We ran rev-vdW-DF2 on SiHF surface species on an WSi2(112) slab (tetragonal, Si-terminated) (remark: the surface itself rearranges) and found that its shortest Si(adsorbate)–Si(surface) bond length is 2.29 Å, its shortest adsorbate-to-substrate Si–W bond distance is 2.55 Å, its d_F–Si of the adsorbed species is 1.63 Å and its d_Si–H of the adsorbed species is 1.50 Å.
When SiCl2F adsorbed on Ni/Si-terminated NiSi(010) (axes b < a < c) is calculated with rev-vdW-DF2, the shortest Si(adsorbate)–Si(surface) bond length is 2.34 Å, the shortest adsorbate-to-substrate Cl–Ni bond distance is 2.55 Å, the d_F–Si of the adsorbed species is 1.60 Å and the maximum Si-Cl bond length within the adsorbate is 2.12 Å.
When SiCH3 adsorbed on Si-terminated tetragonal MoSi2(112) is calculated with rev-vdW-DF2 (remark: the surface itself rearranges), the shortest Si(adsorbate)–Si(surface) bond length is 2.38 Å, the shortest adsorbate-to-substrate Si–Mo bond distance is 2.67 Å, the d_C–H of the adsorbed species is 1.10 Å and the d_C–Si of the adsorbed species is 1.89 Å.
When SiH3SiH2SiH2 on the Si-terminated TiSi2(111) slab (Strukturbericht C54, initial Cl adatom density 10.3 per nm²) (periodic surface cell of 1.36 square nanometres) is calculated with rev-vdW-DF2 (remark: the surface itself rearranges; the layer rearranges into a lower form than its reference; the layer has a lower arrangement that the search missed; may include a further rebuilding of the surface), the shortest Si(adsorbate)–Si(surface) bond length is 2.35 Å, the shortest adsorbate-to-substrate Si–Ti bond distance is 3.10 Å, the shortest adsorbate-to-substrate H–Ti bond distance is 1.92 Å, the maximum Si-H bond length within the adsorbate is 1.57 Å and the r(Si–Si) within the adsorbate is 2.36 Å.
We ran rev-vdW-DF2 on Si3H8 adsorbed on the (10-12) facet of NbSi2 with Si as the terminating layer (remark: some starts fell apart, so it may be short-lived) and found that its shortest Si(adsorbate)–Si(surface) bond length is 2.52 Å, its shortest adsorbate-to-substrate Si–Nb bond distance is 2.66 Å, its shortest adsorbate-to-substrate H–Nb bond distance is 1.89 Å, its maximum Si-H bond length within the adsorbate is 1.73 Å and its longest silicon-silicon bond length in the adsorbate is 2.47 Å.
We ran rev-vdW-DF2 on SiFI2 adsorbed on the (111) facet of NiSi2 with Si as the terminating layer and found that its shortest Si(adsorbate)–Si(surface) bond length is 2.35 Å, its d_F–Si of the adsorbed species is 1.61 Å and its d_Si–I of the adsorbed species is 2.48 Å.